{"compound": "Al(CH3)3 on the (211) surface of rhodium precovered with 7.5 CH3 species per nm²", "system": "1.07 nm² of surface per periodic cell", "method": "rev-vdW-DF2", "remark": "an adsorbed state may be short-lived; it may split as it lands", "Al–C bond length in the adsorbate [Å]": 1.97}
{"compound": "Al(Me-amd)I2 adsorbed on Al-terminated NiAl(100)", "system": "Me-amd: N,N'-dimethylacetamidinate", "method": "rev-vdW-DF2", "remark": "a bond is so stretched that an adsorbate may be little more than its pieces", "Al–C bond length in the adsorbate [Å]": 2.52, "C–C bond length in the adsorbate [Å]": 1.52}